Compound; Space group; Case; Functional; Remark; Result
Si0.5Ge0.5(100)-(2×1), with one H on each dimer atom; -; etch step (*Ge)(*GeH)(*Si)SiH + HCl(g) → (*GeH)(*Si)SiHCl + *GeH (HCl breaking the Si-Ge back bond), at the Si that starts bonded to H at 1.49, Si at 2.36, Ge at 2.40 and Ge at 2.45 Å, whose 2.40 Å bond breaks, 1.22 nm² cell; HSE06-D3(BJ)//r2SCAN+rVV10 with a ωB97M-V cluster correction; "r2SCAN+rVV10 missed its lab check on barriers; a lower path may exist; one random arrangement of the alloy"; "activation energy from the adsorbed state 1.56 eV; ΔE‡ measured from the separated reactants 1.35 eV; backward barrier 1.47 eV; overall E_a (max. rise from any state to a later state) 1.56 eV"
alpha-Al2O3; R-3c; N on O's site next to a vacancy of O, charge +2, spin 1/2, about C1 symmetry, nucleus: Al with 5 O at 1.86 to 1.97 Å and 1 N at 2.00 Å, 2.0 Å from the atom with the most spin; r2SCAN on HSE06 geometries; the isotropic part lacks core polarization; "²⁷Al Fermi contact coupling A_iso -11.1 MHz; axial part b of the aluminum-27 hyperfine interaction (A∥ = A_iso + 2b) 2.14 MHz"
bare TiN(100); -; "reaction [C4H9S]* + WF6 → F* + [C4H9S]WF5 at a full inhibitor layer of butanethiol (bound by BuSH → C4H9S* + ½ H2; 5.6 per nm²), less one molecule per cell,, 1.78 nm² cell"; optB88-vdW//r2SCAN+rVV10; "not checked against measurements; an unconfirmed saddle; the reference layer relaxed to a lower form"; "transition-state energy referenced to the reactants at infinite separation -0.12 eV; activation barrier from the adsorbed state 0.56 eV"
V_O defect in amorphous In-Ga-Zn oxide, In/Ga/Zn = 3/2/1; -; structure 3, 174 atoms per cell, E_F = E_C, μ = ½E(O2); hybrid DFT (HSE06); "a learned potential made the glass; not checked against measurements; corrected for the glass's own relaxation"; formation energy of the most stable site plus percolation barrier for migration, charge +2 3.06 eV
pair of neutral Na and Cd atoms in vacuum; -; lowest electronic state found, relative to the separated-atom limit; scalar-relativistic Hartree-Fock; not checked against measurements; "energy relative to the separated atoms at R = 0.5 Å 1037.1 eV; energy relative to the separated atoms at R = 0.6 Å 590.0 eV; energy relative to the separated atoms at R = 0.7 Å 356.1 eV; energy relative to the separated atoms at R = 0.8 Å 226.4 eV; energy relative to the separated atoms at R = 0.9 Å 149.0 eV; energy relative to the separated atoms at R = 1 Å 97.71 eV"
a-Ga-Zn-O (cation ratio Ga:Zn = 1:1); -; "Ga atom (bonded to 4 O; 3.88 Å from the defect) at interstitial H (charge +1; as a hydroxyl; nearest metals Ga at 2.3 Å, Zn at 2.3 Å, Ga at 2.4 Å, Ga at 2.6 Å and Zn at 2.8 Å)"; DFT (r2SCAN); "such values missed their lab check; a learned potential made the glass; the sign means little, as η is near 1"; "⁷¹Ga C_Q 7.6 MHz; electric-field-gradient (EFG) asymmetry η 0.94"
monoclinic (P21/c) HfO2; -; clamped to the polar phase's (011) plane at -1% biaxial strain, in its own lowest orientation; HSE06 on r2SCAN+rVV10 geometries; not checked against measurements; theoretical VBM–CBM gap 5.96 eV
H atom transfer from adsorbed CH2CC to the Si-terminated (112) surface of tetragonal MoSi2, leaving CHCC*; -; -; rev-vdW-DF2; not checked against measurements; ΔE_r (each adsorbed species calculated separately) -0.39 eV
MFM capacitor at V = 0 (film: Pca21 Hf0.5Zr0.5O2 (001), both electrodes: RuO2 (100) with O termination); -; 8 cation planes thick, ordered alloy, rutile RuO2 strained to fit the film, abrupt single-domain model, polarization counted from cubic fluorite, at the interface that the polarization points away from; r2SCAN+rVV10; "not checked against measurements; the film became distorted at an interface; the film reconstructed here"; "out-of-plane separation Δz between the film's outermost cations and the electrode's terminating plane 1.69 Å; first-layer buckling of the electrode 0.37 Å; electrode Bader charge (half nearest the interface) -0.86 e/nm²; average Bader charge per O atom in the film's outermost O layer -1.06 e; height of the film's outermost O atom relative to its last cation plane 1.50 Å"
gaseous GeCl3(NSi2H6); -; name: trichloro(disilylamino)germane; binary-encounter-Bethe (BEB) theory on Hartree-Fock orbitals with an ωB97M-V threshold; not checked against measurements; "total electron-impact ionization cross section at 12 eV 0.242 Å²; total electron-impact ionization cross section at 15 eV 1.94 Å²; total electron-impact ionization cross section at 20 eV 7.03 Å²; total electron-impact ionization cross section at 30 eV 14.2 Å²; total electron-impact ionization cross section at 50 eV 19.8 Å²; total electron-impact ionization cross section at 70 eV 20.7 Å²"
the gas-phase reaction Al(OiPr)3 + NH3 → Al(NH2)(OiPr)2 + iPrOH; -; -; CCSD(T)//PBE0-D3(BJ); "not checked against measurements; the saddle lies below the separated products; the reactants first form a complex; the barrier from the reactants' complex may be much higher"; Δ‡H (one step, 298 K, from separated reactants) -30.6 kJ mol⁻¹
wurtzite ZnO with Be on 41.7% of the cation sites; -; stress-free, one quasi-random Zn28Be20O48 cell, uniform polarization reversal through the layered hexagonal structure; DFT-LDA; not checked against measurements; "ferroelectric switching barrier 240.3 meV per formula unit; end-point energy difference of the switching path (final minus initial) at fixed dopant arrangement 1.0 meV per formula unit; switched charge density along c divided by two (P_s) 102.5 μC cm⁻²"
beta-Ga2O3; C2/m; carbon at the oxygen position (CO), O sublattice position coordinated by 3 Ga atoms, mean separation 1.87 Å, total spin magnetization 0 μB (charge state +2), 1 μB (charge state +1), metastable state of the +2 defect; DFT (r2SCAN); "one charge is never the lowest (negative U); a lower electronic state was found; such values missed their lab check"; "lattice relaxation energy in charge state +2, starting from the relaxed structure of charge state +1 1.11 eV; Huang–Rhys factor in charge state +2, starting from the geometry of charge state +1 32; effective vibrational quantum ħΩ at charge +2 along the generalized coordinate Q between charge states +2 and +1 28 meV; lattice relaxation energy in charge state +1, starting from the relaxed structure of charge state +2 1.49 eV; Huang–Rhys factor in charge state +1, starting from the geometry of charge state +2 42; effective vibrational quantum ħΩ at charge +1 along the generalized coordinate Q between charge states +2 and +1 31 meV"
amorphous Si3N4 with 4.3 NH2 and 4.3 NH per nm²; -; "etch step (*N)2SiF2 + HF(g) + H2O(g) → (*N)SiF3 + *NH + H2O(g) (HF breaking the Si-N back bond, with H2O as the proton's relay; once the site has reacted with 1 HF), at the Si that starts bonded to F at 1.59, F at 1.61, N at 1.73 and N at 1.75 Å, whose 1.73 Å bond breaks, 1.16 nm² cell"; HSE06-D3(BJ)//r2SCAN+rVV10; "not checked against measurements; a better way to the gas may need less; its edge-sharing tetrahedra may be unusually reactive; one patch of a glass that a learned potential made; one site of one small amorphous model; the surface is metastable, as it has a lower form"; energy required to desorb the volatile reaction product 0.53 eV
gas-phase formation of NbCl4I and SiH2ClI from NbCl5 and SiH2I2 via ligand exchange; -; -; r2SCAN-D4//ωB97X-D3(BJ); not checked against measurements; activation enthalpy at 298 K relative to the separated reactants on the singlet surface 69.9 kJ mol⁻¹
a-In-Zn-O (cation ratio In:Zn = 1:1); -; "Zn atom (with a share of the trapped electrons; neighbours O at 2.02, 2.02 and 2.05 Å; nearest metal In at 2.71 Å; 1.7 Å from the defect) at an O vacancy (charge 0; the missing O was bonded to 2 In and 3 Zn; nearest metals Zn at 1.7 Å, In at 2.0 Å, Zn at 2.2 Å, Zn at 2.6 Å and In at 2.6 Å)"; HSE06 on r2SCAN geometries; "such values missed their lab check; a learned potential made the glass"; "C_Q(⁶⁷Zn) 14.9 MHz; electric-field-gradient (EFG) asymmetry η 0.67"
p(2×2)-O/Ir(111) (0.25 ML, fcc hollow); -; "F atom (bonded to Mo, and to Ir of the surface; one of 2 alike) of intact adsorbed MoF6, surface coverage 0.98 nm⁻²"; PBEsol ΔSCF on r2SCAN+rVV10 geometries; "not checked against measurements; partly dissociated, with a bond stretched by over 18%; a bond of the surface opens"; F 1s core-level shift (CLS) from F bound to Mo in gas-phase MoF6 after conversion to the vacuum scale by adding the adsorbate-free surface's work function -4.35 eV
gaseous InBr3(NHMe2); -; name: tribromo(dimethylamine)indium; B2GP-PLYP-D3(BJ)//ωB97X-D3(BJ); not checked against measurements; "IE_v 10.08 eV; adiabatic ionization energy (cation is a weakly bound complex of fragments) 9.12 eV; EA_v 0.26 eV; EA_adiab 1.48 eV; E(neutral) − E(anion) at the anion's equilibrium geometry 2.56 eV"
single Sc atom inserted into an amorphous SiCN:H network with 39 at.% H; -; defect charge 0, energetically preferred site of each cell, arithmetic mean over cells; PBEsol on r2SCAN geometries; "not checked against measurements; the glass is a bond-switching model"; "insertion energy relative to bulk Sc -0.06 eV; insertion energy relative to an isolated Sc atom -4.60 eV"
pair of neutral Al and Nb atoms in vacuum; -; lowest electronic state found, interaction energy divided by the bare nuclear Coulomb repulsion; scalar-relativistic r2SCAN; not checked against measurements; "Coulomb screening factor for atoms 1.8 Å apart 0.000608; Coulomb screening factor for atoms 2 Å apart 2.48e-05; Coulomb screening factor for atoms 2.2 Å apart -0.000411; Coulomb screening factor for atoms 2.4 Å apart -0.000647"
monoclinic ZrO2; -; carbon at the oxygen position (CO), charge +2, spin 1, on the O site with 3 Zr at a mean 2.09 Å, about C1 symmetry, nucleus: Zr with 6 O at 2.03 to 2.32 Å and 1 C at 2.44 Å, 2.44 Å from the atom with the most spin; PBEsol on HSE06 geometries; "this charge is never the stable one; the ground state is unsure; the isotropic part is numerically unsure by about 3 MHz; the isotropic part lacks core polarization"; isotropic component of the ⁹¹Zr hyperfine tensor -24.3 MHz
gas-phase ion-pair formation e⁻ + Sn(OH)(dmap) → Sn(dmap)⁺ + OH⁻ + e⁻; -; dmap: 1-dimethylamino-2-propoxo; r2SCAN-D4//ωB97X-D3(BJ); not checked against measurements; thermochemical threshold at 0 K 7.86 eV
NiSi; Pnma; Mo in solid solution, chemical-potential range limited by precipitation of the pure elements or by vacancies forming spontaneously, without other compounds as competing phases; DFT (r2SCAN); this method missed its lab check; "equilibrium activation energy Q for diffusion via Ni vacancies in the Ni-rich limit, measured from its lowest-energy site 3.97 eV; activation energy for Ni-vacancy-mediated diffusion at equilibrium under Si-rich conditions, referenced to the most stable site 3.02 eV"
amorphous InGaZnO4 surface at a coverage of 6.9 OH per nm²; -; "surface Ga atom (bonded to 5 O; 2.7 Å below the adsorbate-free surface's top heavy atom) beside intact adsorbed AlCl3, surface coverage 0.86 nm⁻²"; HSE06 ΔSCF on r2SCAN+rVV10 geometries; "its lab check passed, but had no case like this; one small patch, and a learned potential made the glass; the surface is metastable, as it has a lower form; its calibration, in a metal, may not carry over; a bond of the surface opens"; Ga 2p3/2 XPS binding energy referred to the vacuum level of the surface before adsorption and calibrated to a single measured peak 1122.44 eV